We ran DFT (PBEsol) on tetragonal Co2CuAl (P4/mmm, #123) (on the lattice of Ru2CuAl) and found that its compression modulus is 84 GPa.
We ran PET-MAD-S 1.6 (machine-learned potential) on In4Al2N3As3 (P3m1) and found that its compression modulus is 88 GPa.
When tetragonal SnPb4S3Se2 (I4/mmm, #139) is calculated with DFT (PBEsol), the compression modulus is 56 GPa.
When rhombohedral MgSc4Ag2Zn (R-3m, #166) is calculated with PET-OMat-S (machine-learned potential), the compression modulus is 68 GPa.
When trigonal CsRbPdSi2 (P3m1, #156) is calculated with PET-OMat-S (machine-learned potential), the compression modulus is 19 GPa.
We ran r2SCAN meta-GGA on hexagonal SrGa2 (P6/mmm, #191) and found that its compression modulus is 49 GPa.
When monoclinic CaTe2O5 (C2/c, #15) is calculated with MACE-MPA-0+D3(BJ) (machine-learned potential), the compression modulus is 45 GPa.
We ran DFT (PBEsol) on trigonal NaAlTe2 (P-3m1, #164) and found that its compression modulus is 38 GPa.